Calculations on MgNaAt3 [P6_3/mmc, hexagonal] (external pressure of 3 GPa) with GAM (remark: without LO-TO splitting) yield a maximum zone-center phonon frequency (no LO-TO splitting) of 257 cm⁻¹.

Calculations on BaHN [I4mm, tetragonal] with DFT-r2SCAN (remark: without LO-TO splitting) yield a maximum zone-center phonon frequency (no LO-TO splitting) of 3274 cm⁻¹.

Calculations on Mg2CdS2Se [Imm2, orthorhombic] with r²SCAN+D4 (remark: without LO-TO splitting) yield a maximum zone-center phonon frequency (no LO-TO splitting) of 346 cm⁻¹.

Calculations on GaAl3PAsSb2 [Amm2, orthorhombic] with PBEsol+D3(BJ)-ATM (remark: without LO-TO splitting) yield a maximum zone-center phonon frequency (no LO-TO splitting) of 395 cm⁻¹.